According to PBEsol, triclinic In5SnSb3Te [P1] has a cell volume per atom of 35.1 Å³ per atom.
According to PBEsol, tetragonal Cr4Ru [I4/m] (+2% biaxial strain in the (001) plane) has a cell volume per atom of 11.9 Å³ per atom.
At the vdW-DF3-opt2 level, triclinic AlPO3Se [P1] shows a cell volume per atom of 17.6 Å³ per atom.
According to PBEsol, PdPt5Ag2 [Immm] has a cell volume per atom of 15.2 Å³ per atom.
According to PBEsol, HfPtNi2 [P4/mmm] has a cell volume per atom of 13.6 Å³ per atom.
According to r2SCAN, monoclinic Cu2CdSnSTe3 [Cm] (at 1 GPa) has a cell volume per atom of 27.3 Å³ per atom.
According to MACE-MPA-0 (machine-learned potential), hexagonal CuAl6Si2 [P-62m] has a cell volume per atom of 15.8 Å³ per atom.
At the r2SCAN level, rhombohedral InGa4P2Sb3 [R3m] (at 1 GPa) shows a cell volume per atom of 26.0 Å³ per atom.
According to rev-vdW-DF2, YTeI [Pmmn] has a cell volume per atom of 38.1 Å³ per atom.
At the BEEF-vdW level, Ba3PtO4 [I4/mmm] (+0.5% biaxial strain in the (001) plane) shows a cell volume per atom of 19.0 Å³ per atom.
According to r²SCAN+rVV10, trigonal TiHfS3Se [P3m1] has a cell volume per atom of 21.6 Å³ per atom.
At the r²SCAN+rVV10 level, tetragonal SnCdS2 [P4/mmm] shows a cell volume per atom of 22.0 Å³ per atom.
According to TM, cubic Sr2AuP [Fm-3m] has a cell volume per atom of 25.9 Å³ per atom.
According to PBE0, rhombohedral Ga4Al4NAs7 [R3m] has a cell volume per atom of 21.4 Å³ per atom.
At the r²SCAN+rVV10 level, tetragonal Mg2ZrTi [P4mm] shows a cell volume per atom of 21.1 Å³ per atom.
At the LDA level, trigonal KSrRhF6 [P312] (+0.5% biaxial strain in the (11-20) plane) shows a cell volume per atom of 15.6 Å³ per atom.